Calculated properties

Formula & Case & Functional & Remark & Segregation energy from a substitutional site in bulk Rh (negative if bound) [eV] \\
\hline
Al at the fcc Rh Σ7 (321)[$\bar{1}$11] symmetric tilt GB & substituting for Rh 1.9 Å from the boundary plane, one solute atom per 0.81 nm² & r2SCAN & this method missed its lab check & 0.06 \\